Calculated properties

## tetragonal W5Si3, dilute-limit Ba incorporation
DFT-r2SCAN results
remark: it replaces W
heat of solution at saturation: 7.00 eV
change of volume: 15.5 Å³ per solute atom

## Rh5CoMg2B2 (P4/mbm), dilute-limit Ge incorporation
DFT-r2SCAN results
remark: it replaces Co
heat of solution at saturation: -0.30 eV
change of volume: 1.1 Å³ per solute atom

## Mn2VTi (P4/mmm), dilute-limit Si incorporation
DFT-r2SCAN results
remark: it replaces V
heat of solution at saturation: 0.67 eV
change of volume: -3.3 Å³ per solute atom
solute moment: -0.1 μB

## AlV2C MAX phase (P63/mmc), dilute-limit Hf incorporation
DFT-r2SCAN results
remark: it replaces V
heat of solution at saturation: 0.97 eV
change of volume: 7.2 Å³ per solute atom

## Ga2Ti7O6 (C2/m), dilute Co solute
DFT-r2SCAN results
remark: it replaces Ga
heat of solution at saturation: 0.82 eV
change of volume: -2.0 Å³ per solute atom
solute moment: 1.7 μB

## Sn3Ga4Sr11 (Fm-3m), dilute-limit Si incorporation
DFT-r2SCAN results
remark: it replaces Sr
heat of solution at saturation: -0.29 eV
change of volume: -55.8 Å³ per solute atom

## Ti2Ag (I4/mmm), dilute Al solute
DFT-r2SCAN results
remark: it replaces Ag
heat of solution at saturation: 0.51 eV
change of volume: -1.0 Å³ per solute atom

## NbN (Fm-3m), dilute In solute
DFT-r2SCAN results
remark: it replaces Nb
heat of solution at saturation: 2.09 eV
change of volume: 8.5 Å³ per solute atom